Computed values

PBEsol run on hexagonal close-packed Mn, under 6 GPa pressure (remark: doubtful) finished: enthalpy relative to the bcc structure = -119.1 meV/atom